{"compound": "MnNi7", "space_group": "Im-3m", "method": "PBEsol+DMFT", "calculated bandgap energy [eV]": 0.00}